Computed values

interstitial H at the (112)[1-10] symmetric tilt grain boundary in C11b MoSi2, most stable site, one solute atom per 0.82 nm² by r²SCAN -> shortest H-Mo distance from the solute 1.89 angstrom, shortest H-Si distance from the solute 2.30 angstrom, QTAIM charge of the H solute -0.30 e, Voronoi atomic volume of segregated H 11.3 Å^3
H at the coincidence interface of Mo(110) with Si-terminated 3C-SiC(111), most stable site, one solute atom per 0.84 nm², matched at 6:5 surface cells, rotated by 19.5°, SiC strained by 2.3% and 0.2% by r²SCAN (remark: an idealized interface, with no sites tried inside the SiC) -> shortest H-Mo distance from the solute 1.96 angstrom, QTAIM charge of the H solute -0.49 e, Voronoi atomic volume of segregated H 10.4 Å^3